Relaxed structures from a DFT study of the gas-phase oxidative addition Rh(hfac)(CO) + CH4 → RhH(hfac)(CH3)(CO); hfac: hexafluoroacetylacetonate

They can include metastable forms and fragments. Learned potentials proposed many of the starting structures.

A free molecule (7 C, 6 F, 5 H, 3 O and 1 Rh atoms, singlet), relaxed in ωB97X-D3(BJ):
22
pbc="F F F"
Rh -0.617 0.872 -1.295
C -0.515 2.889 -1.49
H -1.463 3.283 -1.078
H -0.384 3.281 -2.508
H 0.319 3.228 -0.858
C -1.472 0.802 -2.927
O -1.966 0.783 -3.951
H 0.622 0.881 -2.133
O 0.345 1.09 0.496
C 0.697 0.17 1.287
C 0.468 -1.203 1.203
H 0.857 -1.846 1.988
C -0.28 -1.782 0.16
O -0.8 -1.219 -0.827
C -0.535 -3.31 0.194
F -1.853 -3.55 0.274
F 0.059 -3.914 1.236
F -0.073 -3.877 -0.93
C 1.471 0.719 2.508
F 0.681 1.543 3.215
F 1.896 -0.252 3.332
F 2.544 1.413 2.102

An intermediate (7 C, 6 F, 5 H, 3 O and 1 Rh atoms, singlet), relaxed in ωB97X-D3(BJ):
22
pbc="F F F"
Rh -0.405 0.858 1.257
C -0.283 2.52 2.057
O -0.205 3.547 2.548
O -0.554 -0.984 0.405
C -0.006 -1.312 -0.681
C 0.79 -0.53 -1.523
H 1.185 -0.975 -2.433
C 1.098 0.809 -1.241
O 0.751 1.512 -0.258
C 1.988 1.593 -2.232
F 2.336 0.86 -3.302
F 1.341 2.682 -2.672
F 3.114 1.992 -1.621
C -0.291 -2.779 -1.072
F -1.613 -2.977 -1.184
F 0.176 -3.606 -0.123
F 0.278 -3.125 -2.237
C -1.952 -0.008 2.844
H -2.176 -1.08 2.807
H -0.818 0.057 2.897
H -2.298 0.461 3.772
H -2.455 0.488 1.993
